First-principles data

Calculations on adsorbed Cr(CO)6 on the distorted bare c-TaN(100) surface (0.65 intact molecules per nm²) with r2SCAN+rVV10 (remark: this method missed its lab check; the thin slab distorts; the surface is metastable, as it has a lower form; at best metastable, as a reacted form is lower in r2SCAN+rVV10) yield an E_ad (negative values indicate attraction to the surface) of -2.91 eV.
Calculations on O3 adsorbed on chlorinated rutile TiO2(110) with 2.6 terminal and 2.6 bridging Cl per nm² (0.87 intact molecules per nm²) with rev-vdW-DF2//r2SCAN+rVV10 (remark: not checked against measurements; depends on the slab's thickness) yield an E_ad (negative values indicate attraction to the surface) of -0.72 eV.